First-principles data

Within transition-state theory on r2SCAN+rVV10, the etch step (*Si)GeBr3 + HCl(g) → *SiH + GeBr3Cl(g) (HCl breaking the last Ge-Si back bond) on H-terminated Si(111) (one H per surface Si atom) (cell area 1.15 nm²) (remark: this method missed its lab check on barriers) is found to have a log10 of the rate of crossing the barrier in s⁻¹ (from the gas at 1 Torr, per free site, 25 °C) of -33.9, a log10 of the rate of crossing the barrier in s⁻¹ (from the gas at 1 Torr, per free site, 250 °C) of -18.2, a log10 of the rate of crossing the barrier in s⁻¹ (from the gas at 1 Torr, per free site, 600 °C) of -9.6, a log10 of the rate constant of crossing the barrier in s⁻¹ (from the adsorbed state, 25 °C) of -28.6 and a log10 of the rate constant of crossing the barrier in s⁻¹ (from the adsorbed state, 250 °C) of -11.4.

Within transition-state theory on rev-vdW-DF2//r2SCAN+rVV10, the etch step (*O)Si(OH)3 + H2O(g) → *OH + Si(OH)4(g) (H2O breaking the last Si-O back bond; once the site has reacted with 2 H2O) on α-cristobalite SiO2(101) with 4.9 single silanols per nm² (1.63 nm² cell) (remark: r2SCAN+rVV10 missed its lab check on barriers; a higher saddle may lie on the way) is found to have a log10 of the rate of crossing the barrier in s⁻¹ (from the gas at 1 Torr, per free site, 250 °C) of -6.4, a log10 of the rate of crossing the barrier in s⁻¹ (from the gas at 1 Torr, per free site, 600 °C) of -3.0, a log10 of the rate constant of crossing the barrier in s⁻¹ (from the adsorbed state, 25 °C) of -13.1, a log10 of the rate constant of crossing the barrier in s⁻¹ (from the adsorbed state, 250 °C) of -1.9 and a log10 of the rate constant of crossing the barrier in s⁻¹ (from the adsorbed state, 600 °C) of 4.1.